crystal	space group	case	functional	50% thermal conductivity accumulation frequency at 100 nm grain size [cm-1]	90% thermal conductivity accumulation frequency at 100 nm grain size [cm-1]
CoPtF6	P-31c	temp. 300 K	r2SCAN+U	66	177
MnSnO3	R3c	at 300 K	r2SCAN+U	94	232
Ca2BN2F	Pnma	temp. 300 K	r2SCAN meta-GGA	105	207
ZnAl2TeSe3	P1	temp. 600 K	r2SCAN+rVV10	48	93
BaY6Si3B6O24F2	P3m1	at 600 K	r2SCAN meta-GGA	60	255
gamma-orthorhombic B	-	temp. 600 K	r2SCAN meta-GGA	212	507
K2PtF6	P-3m1	temp. 300 K	r2SCAN meta-GGA	48	223
InCr2VO6	R3	temp. 600 K	r2SCAN+U	90	268
Ca3Ni3PdO8	R-3m	temp. 600 K	r2SCAN+U	97	233
Zr3Si	P42/n	at 300 K	r2SCAN meta-GGA	70	119
Y2Zr2O7	C2/m	temp. 300 K	r2SCAN meta-GGA	66	345
Mg2MoO4(SeO3)	P21	temp. 300 K	r2SCAN meta-GGA	52	240
CuCoCrO4	P4122	temp. 300 K	r2SCAN+U	131	318
BeCdSi2P4	I-4	at 300 K	r2SCAN meta-GGA	133	243
Sr6SnO8	Fm-3m	temp. 300 K	r2SCAN meta-GGA	78	194
ZnInCrSe4	Imma	temp. 600 K	r2SCAN meta-GGA	43	130
LuGaO3	P63cm	at 600 K	r2SCAN meta-GGA	74	173
MoSeS	P-3m1	at 600 K	r2SCAN+rVV10	97	155
Ca5Ga6O14	Cmc21	temp. 600 K	r2SCAN meta-GGA	55	281
Sr3ScP3	Pnma	at 600 K	r2SCAN+rVV10	54	168
BaMn(PO4)F2	P21/c	temp. 300 K	r2SCAN+U	66	337
Co21Ge2B6	Fm-3m	temp. 300 K	r2SCAN meta-GGA	76	212
ZnTiN2	Pna21	temp. 600 K	r2SCAN meta-GGA	82	191
Mn3PdO8	R-3m	at 600 K	r2SCAN+U+rVV10	139	292
BaMg(SO4)2	R-3	temp. 600 K	r2SCAN meta-GGA	68	217
CaZnGeO4	Cmcm	temp. 300 K	r2SCAN meta-GGA	86	217
LiEuP4O12	C2/c	temp. 600 K	r2SCAN meta-GGA	59	566
ordered Mg0.25Cd0.75S	P-43m	temp. 300 K	r2SCAN+rVV10	45	85
ScIn2CrO6	R3	temp. 300 K	r2SCAN+U	90	239
Cs2CeBr4Cl2	C2/m	temp. 300 K	r2SCAN+rVV10	29	203
La2Ta3O8S2	Pnnm	temp. 300 K	r2SCAN meta-GGA	60	270
murdochite-type Mg6MnO8	-	temp. 600 K	r2SCAN+U	152	460